Calculated properties

When a (211) slab of tetragonal Fe1 Mo8 Ta1 (space group P4/m) is calculated with r²SCAN, the specific surface energy is 3.17 J/m².

When triclinic Ag2 F7 N1 O1 (space group P1) is calculated with r2SCAN+rVV10, the net magnetization is 0.00 μB per atom.

We ran r²SCAN on Cs2YAuBi2 (space group Ibam) and found that its net magnetization is 0.00 μB per atom.

We ran r2SCAN+U on orthorhombic Hf1 O9 V3 (space group Cmc21) (remark: the magnetic order is undecided) and found that its max. atomic moment is 0.72 Bohr magnetons, its magnetization is 0.00 T and its ferromagnetic stabilization energy relative to the lowest competing magnetic order is 0.0 meV per magnetic atom.